First-principles data

[HSE06-D3(BJ)//r2SCAN+rVV10 with a CCSD(T) cluster correction] α-cristobalite SiO2(101) with 4.9 single silanols per nm², reaction O-SiH2(NEt2)* + H → O-SiH2(NEtCHMe)* + H2 (hydrogen abstraction by a radical; following O-H* + SiH2(NEt2)2 → O-SiH2(NEt2)* + HNEt2; the grafted Si is bonded to one O of the surface), 1.63 nm² cell (remark: not checked against measurements; no other adsorption site was searched): pre-reaction adsorption energy (negative = energetically favorable) = 0.14 eV
[ωB97M-V//r2SCAN+rVV10] hydroxyl-terminated m-HfO2(-111) with 2.3 terminal and 2.3 bridging OH groups per nm², etch step *Hf + *OH + HBr(g) → *Hf-Br + H2O(g) (HBr turning OH into H2O), 1.31 nm² cell (remark: not checked against measurements): adsorption energy of the reactant in the initial state, negative when bound = -0.55 eV, E_rxn, isolated reactants to isolated products = -0.53 eV, ΔE_rxn (separated reactants → adsorbed products, before desorption) = -1.72 eV, desorption energy of the gaseous reaction product = 1.19 eV
[HSE06-D3(BJ)//r2SCAN+rVV10 with a ωB97M-V cluster correction] otherwise H-terminated Si(110), reaction GeH3C4H9(g) → GeH2C4H9* + H* (dissociative adsorption) at two bonded surface atoms (bare Si and bare Si), 1.25 nm² cell (remark: not checked against measurements): ΔE_ads before reaction (negative if bound) = -0.72 eV
[r2SCAN+rVV10] H-terminated Si(001)-(2×1), reaction SiH4(g) + H* → SiH3* + H2(g) (exchange with a surface group; the two bonds swap partners) at a surface Ge atom next to Si, 2.36 nm² cell (remark: not checked against measurements): ΔE_ads before reaction (negative if bound) = -0.19 eV, energy of reaction between isolated reactants and isolated products = -0.29 eV, ΔE_rxn from the separated reactants to the adsorbed products, prior to desorption = -0.31 eV, energy cost of desorbing the gaseous product from the surface = 0.03 eV
[r2SCAN+rVV10] hydrogen-terminated Ge(110) surface, reaction SiH2Cl2(g) + H* → SiHCl2* + H2(g) (exchange with a surface group; the two bonds swap partners) at a surface Ge atom, 1.36 nm² cell (remark: not checked against measurements): ΔE_ads before reaction (negative if bound) = -0.23 eV, energy of reaction between isolated reactants and isolated products = -0.35 eV, ΔE_rxn from the separated reactants to the adsorbed products, prior to desorption = -0.39 eV, energy cost of desorbing the gaseous product from the surface = 0.04 eV
[rev-vdW-DF2//r2SCAN+rVV10] NH2/NH-terminated β-Si3N4(0001) (6.0 NH2 nm⁻², 6.0 NH nm⁻²), reaction N-H* + SiH3(NiPr2) → N-SiH3* + HNiPr2 (first ligand exchange), 1.50 nm² cell (remark: not checked against measurements): ΔE_ads before reaction (negative if bound) = -0.46 eV, energy of reaction between isolated reactants and isolated products = -0.40 eV, ΔE_rxn from the separated reactants to the adsorbed products, prior to desorption = -0.61 eV, energy cost of desorbing the gaseous product from the surface = 0.21 eV
[rev-vdW-DF2//r2SCAN+rVV10] clean Si(001)-2×1, with one Sn atom just under the site, reaction BH3(g) → BH2* + H* (dissociative adsorption) at the two atoms of one dimer (bare Si and bare Si), 2.36 nm² cell (remark: not checked against measurements): ΔE_ads before reaction (negative if bound) = -1.91 eV, ΔE_rxn from the separated reactants to the product = -1.88 eV
[RPBE//r2SCAN+rVV10] bare AlN(11-20) surface, reaction SiH4(g) → SiH3* + H* (dissociative adsorption; SiH3 goes to the N atom and H to the Al atom) at two bonded surface atoms (bare Al and bare N), 1.07 nm² cell (remark: not checked against measurements): ΔE_ads before reaction (negative if bound) = -0.14 eV, ΔE_rxn from the separated reactants to the product = -0.88 eV